- VSe (vanadium monoselenide) (P63/mmc), at the lattice parameters of VP: WC (remark: doubtful) mean Fermi velocity 3.769 10⁵ m/s
- Gd2SeP (R-3m): r2SCAN mean Fermi velocity 6.292 10⁵ m/s, largest spin moment on one atom 6.810 μB
- Ga3Li (Pm-3m): LDA (remark: doubtful) mean Fermi velocity 12.69 10⁵ m/s